Calculated properties

tetragonal YPd<sub>5</sub>Tl<sub>2</sub> (I4/mmm, tetragonal) | r2SCAN meta-GGA | crystal density 11.80 g/cm³ | decomposition energy ΔE<sub>d</sub> (compound minus competing phases) 85 meV atom⁻¹ | atomization energy per atom 4.07 eV per atom | density of states at the Fermi level 0.29 per eV per atom
CsTi2TaS6 (P63/mcm) | r2SCAN meta-GGA | magnetic moment 0.00 μB per atom